Computed values

Mo growth on Mo(111) by thermal ALD, half-cycle A: Mo(CO)6, half-cycle B: NH3, doses: 10 Pa for 2 s then 100 Pa for 10 s, with 5 s purges by a mean-field microkinetic model on RPBE//rev-vdW-DF2 (worse than guessing on published processes) (remark: this model missed its lab check; the model has no sink for the precursor's carbon, so any that stays limits growth; saturation is unsure, as dense layers rebuild the surface; self-limited growth, with solid Mo2C favoured) → net Mo loading per cycle at T = 200 °C 0.38 atoms/nm²
regular Al atom (as a self-trapping site) near the interface of amorphous Al2O3 on amorphous InGaZn4O7, d = 3.7 Å from interface 2 into a-Al2O3, local coordination 4 × O by DFT-HSE06 (remark: one site in one model) → integrated spin density in charge state 0 0.00 μB
α-cristobalite SiO2(101) with 4.9 NH2 per nm², etch step (*O)3SiF + HCl(g) → (*O)2SiClF + *OH (HCl breaking the Si-O back bond), 1.63 nm² cell by r²SCAN+rVV10 (remark: the surface is metastable, as it has a lower form) → zero-point correction to the barrier measured from the separated reactants 0.12 eV, ΔZPE of reaction, from isolated reactants to product 0.12 eV
(0001) surface of β-Si3N4 covered with NH2 (6.0 nm⁻²) and NH (6.0 nm⁻²), reaction NH2* + aniline → NHPh* + NH3 (surface group's replacement), simulation cell of area 1.50 nm² by HSE06-D3(BJ)//r²SCAN+rVV10 (remark: not checked against measurements) → E(pre-reaction complex) − E(surface) − E(gas-phase reactant) -0.63 eV, overall reaction energy ΔE (isolated reactants → isolated products) 0.11 eV, reaction energy from separated reactants to separated products at the most favorable site found -0.38 eV, reaction energy ΔE_r before product desorption, referenced to the separated reactants -0.13 eV, gaseous product desorption energy 0.25 eV
alpha-Al2O3 (R-3c), germanium substituting for aluminum complexed with silicon substituting for aluminum, q = +1, S = 1/2, approximately C1 symmetry by DFT-HSE06 (remark: this charge is never the stable one) → spin population summed over all Al atoms 0.01 electrons, spin population summed over all Ge atoms 0.40 electrons, spin population summed over all O atoms 0.58 electrons, spin population summed over all Si atoms 0.00 electrons
Si2CN4 (Aea2), cadmium substituting for silicon, at chemical potentials of -0.08 eV (Cd) and -2.98 eV (Si) with respect to the elemental reference phases by r²SCAN with HSE06 band edges (remark: the host itself is unstable; the chemical potentials are unsure; not converged with the cell's size; not checked against measurements) → formation energy (charge -2, Fermi level at VBM) 8.02 eV, formation energy ΔE_f with the Fermi level at the center of the bandgap 2.25 eV
TiAl (P4/mmm), L1₀, in-plane biaxial tension on (100) with ε_xx = ε_yy and σ_zz = 0, z normal to the plane by DFT-r2SCAN (remark: run without spin, though a magnetic state lies lower at the highest stress) → length of the most stretched Ti–Al bond at 0% biaxial strain 2.842 angstrom, length of the most stretched Ti–Al bond at 0.8% biaxial strain 2.865 angstrom, length of the most stretched Ti–Al bond at 2% biaxial strain 2.899 angstrom, length of the most stretched Ti–Al bond at 4% biaxial strain 2.955 angstrom, length of the most stretched Ti–Al bond at 6% biaxial strain 3.012 angstrom, length of the most stretched Ti–Al bond at 8% biaxial strain 3.069 angstrom
Si(100)-(2×1) with one OH and one H coadsorbed on each dimer in a non-alternating arrangement along the row, O atom (in a molecule with no bond to the surface; bonded to C; accepting an H bond from O) of intact adsorbed CF3COOH, adsorbate coverage of 0.85 per nm² by PBEsol ΔSCF on r²SCAN+rVV10 geometries (remark: not checked against measurements; the surface is metastable, as it has a lower form; at best metastable, as a reacted form is lower; less sure, as electrons probably drifted into a level that the hole pulls down) → O 1s core-level shift (CLS) from the line of O bound to C in gas-phase CF3COOH -2.12 eV
Hf2Si2O5N2 glass, reaction Si-O + HBr → Si-Br + H-O of one molecule with one Si-O bond, lowest-lying among such bonds considered by r²SCAN on r²SCAN+rVV10 geometries (remark: barely checked against measurements; a learned potential made the glass; probably about 0.2 eV too low, to judge by coupled cluster on molecules; the search is unsure in glasses with a metal; the molecule may have easier ways to react; the attacked bond doesn't fully break) → transition state energy E_TS (referenced to the free gas and pristine glass) 1.26 eV
gaseous Rh(cod), name: (1,5-cyclooctadiene)rhodium by binary-encounter-Bethe (BEB) theory on G0W0 levels//ωB97X-D3(BJ) (remark: not checked against measurements) → ionization rate constant K_iz for Maxwellian electrons at T_e = 2 eV 2.6e-15 m³/s, ionization rate constant K_iz for Maxwellian electrons at T_e = 3 eV 1.3e-14 m³/s, ionization rate constant K_iz for Maxwellian electrons at T_e = 5 eV 6.2e-14 m³/s, ionization rate constant K_iz for Maxwellian electrons at T_e = 10 eV 2.6e-13 m³/s
a-In-Zn-O (cation ratio In:Zn = 5:1), In atom (neighbours O at 2.11, 2.12, 2.17, 2.24 and 2.39 Å; H at 1.81 Å; nearest metal In at 3.29 Å; 1.81 Å from the defect) at interstitial H (charge -1; as H on metal; nearest metals In at 1.8 Å, In at 2.1 Å, In at 2.8 Å, In at 3.1 Å and In at 3.2 Å) by LAK on r²SCAN geometries (remark: such values missed their lab check, which had only other elements; a learned potential made the glass; usually not the lowest form at this charge) → ¹¹⁵In quadrupole coupling C_Q (eQV_zz/h) 160 MHz, asymmetry parameter of the nuclear quadrupole interaction 0.26
Ru(cymene)(tmm) adsorbed on Ru(0001) precovered with 7.5 NH per nm², 1.59 nm² cell, cymene: p-cymene, tmm: trimethylenemethane by optB88-vdW//rev-vdW-DF2 (remark: the same calculation in rev-vdW-DF2 missed its lab check on clean surfaces; the layer has a lower arrangement that the search missed; it binds differently on the clean surface) → coverage-induced change in adsorption energy from the clean surface (positive if weaker) 0.52 eV
amorphous HfO2 on monolayer WSe2, Se vacancy with added 2 H (charge -1; spin moment 1 μB; 2.0 Å into the monolayer WSe2 from the interface; nearest its centre are H at 0.9 Å, H at 0.9 Å and W at 2.3 Å) in a stack by PBEsol on HSE06+D3(BJ) geometries (remark: atoms' shifts narrowly missed their lab check; one small model of the interface) → defect-induced ΔE_B(W 4f) (initial state, averaged over 2 atoms 2.3 Å from the defect center) -0.56 eV, initial-state W 4f binding energy shift due to the defect, for a single atom 2.4 Å from the defect centre -0.80 eV, initial-state Se 3d binding energy shift due to the defect, for a single atom 3.0 Å from the defect centre -0.36 eV, defect-induced ΔE_B(Se 3d) (initial state, averaged over 2 atoms 3.2 Å from the defect center) -0.35 eV, defect-induced ΔE_B(Se 3d) (initial state, averaged over 2 atoms 3.3 Å from the defect center) -0.30 eV, defect-induced ΔE_B(Se 3d) (initial state, averaged over 2 atoms 3.4 Å from the defect center) -0.32 eV
Al(EtCp) adsorbed on Al/Ru-terminated RuAl(110) by rev-vdW-DF2 (remark: this method missed its lab check) → adsorption energy (negative values indicate binding) -3.23 eV, E_form (ref. Al(s), CH4(g), H2(g)) 4.63 eV
reaction Sc(N(CH3)2)3* → Sc(N(CH3)2)2* + N(CH3)2* on Al/Sc-terminated Al3Sc(111) precovered with 6.9 CH3 per nm², A = 2.03 nm² by RPBE//rev-vdW-DF2 (remark: getting through the layer probably has a higher barrier) → E_a,app (from the gas-phase reactant) 2.54 eV
interstitial H near the a-La2O3/a-HfO2 interface, host a-HfO2, depth from interface 1: 5.2 Å, bonded neighbors: 1 O at q = +1, 3 Hf at q = -1 by DFT-HSE06 (remark: one site in one model; the H stays a proton, with its electrons on the stack's own atoms; this method missed its lab check) → isotropic hyperfine coupling constant A_iso of the 177Hf nucleus with the most spin density, charge state 0 207.2 MHz
amorphous 1:3:6 indium-gallium-zinc oxide, Zn atom (with a share of the trapped electrons; neighbours O at 2.00, 2.06 and 2.12 Å; nearest metal Ga at 2.55 Å; 2.35 Å from the defect) at interstitial H (charge -1; as a hydroxyl; nearest metals Ga at 2.3 Å, Zn at 2.3 Å, Zn at 2.6 Å, Zn at 2.7 Å and Zn at 2.8 Å) by DFT-r2SCAN (remark: a learned potential made the glass; metals trap two of the electrons, and in HSE06 such forms are almost never as stable as charge +1) → defect-induced increase in the s-electron population of the atom's sphere 0.07
outward hopping of Cl atoms at the NiSi(111) surface with Ni/Si termination, axes b < a < c, 1.3 Cl atoms/nm², from its most stable site 2.15 to 4.3 Å deep to that on the surface by BEEF-vdW + harmonic transition-state theory on rescaled rev-vdW-DF2 geometries and vibrations (remark: not checked against measurements; a whole plane shifted sideways, so it may depend on the slab's size; metastable, as a structure with a displaced host atom lies over 1 eV lower; rough, as the saddle is mainly a motion of other atoms; the saddle leads to a state with a displaced host atom; almost no barrier, so only a formal rate) → base-10 logarithm of the rate constant in s⁻¹ at 200 °C 12.5, base-10 logarithm of the rate constant in s⁻¹ at 300 °C 12.5, base-10 logarithm of the rate constant in s⁻¹ at 400 °C 12.6
SiHF3 adsorbed on Rh(100) by detailed balance with unit sticking on optB88-vdW//rev-vdW-DF2 (remark: the same calculation in rev-vdW-DF2 missed its lab check on binding energies; some starts fell apart, so it may be short-lived) → log10 of the thermal desorption rate constant k_des in s⁻¹ at 200 °C 12.4, log10 of the thermal desorption rate constant k_des in s⁻¹ at 300 °C 12.8, log10 of the thermal desorption rate constant k_des in s⁻¹ at 400 °C 13.0
binding of the CH2N5⁻ anion to [Bi(CH3N5)(OH)(H2O)4]²⁺ yielding [Bi(CH3N5)2(OH)2(H2O)2]⁺ + H2O in water, ligand, in any protonation state: 5-aminotetrazolate by PBE0-D3(BJ)/SMD//B3LYP-D4 with 12 explicit outer waters (remark: the same calculation in ωB97M-V/SMD missed its lab check; the method's mean absolute error on like measurements is 3.3 log units) → log₁₀ K_bind (25 °C) 3.9
F interstitial in a stack of monoclinic HfO2(001) between two TiN(111) electrodes, 1.3 Å from the outermost atomic plane of the electrode at interface 1, 6.3×10¹³ cm⁻² by DFT-PBEsol (remark: one site in one model; not checked against measurements) → formation energy at the Fermi energy of the electrode, using the F2 molecule as the chemical potential reference -4.23 eV
α-AlF3(01-12) with one added AlF3 unit, reaction Al(CH3COO)3* → Al(CH3COO)3(g) at the added Al atom (originally bonded to 5 F), 1.92 nm² cell by r²SCAN+rVV10 (remark: not checked against measurements; a state is an ion pair, not a neutral adsorbed molecule; a state may be metastable) → energy cost of releasing the etch product from the surface into the gas phase 4.25 eV
hexagonal GaN, aluminum substituting for gallium complexed with boron substituting for gallium, charge +1, Cs symmetry, local vibrational mode: the 4th highest of 10 found about its light atoms, mostly of atoms other than the defect's B and Al, in a phonon gap by DFT-r2SCAN (remark: its lab check passed, but had no case like this; further local modes may be missing) → ν_harm(¹⁵N) − ν_harm(¹⁴N) for substitution of one N at a distance of 1.53 Å from the defect B -8.9 cm-1
W(110) (clean surface), surface W atom (bonded to 10 W, and to O and C of the adsorbate; 0.1 Å above the adsorbate-free surface's top heavy atom; one of 3 alike) beside intact adsorbed W(CO)6, adsorbate coverage of 0.88 per nm² by PBEsol ΔSCF on r²SCAN+rVV10 geometries (remark: its lab check passed, but had no case like this; partly dissociated, with a bond stretched by over 18%; at best metastable, as a reacted form is lower) → binding energy of the W 4f7/2 photoemission line (zero at the Fermi level, calibrated using one measured line) 31.49 eV, ΔBE(W 4f7/2) vs. the substrate peak 0.10 eV